First-principles data

BEEF-vdW on rescaled rev-vdW-DF2 geometries gives germanium replacing one titanium atom 4.6 Å below the C54 TiSi₂(131) surface terminated by silicon and titanium (axes a < b < c) (remark: the same calculation in rev-vdW-DF2 missed its lab check on pure metals) a substitution energy (Ge taken from solid Ge, Ti returned to solid Ti) of 4.05 eV.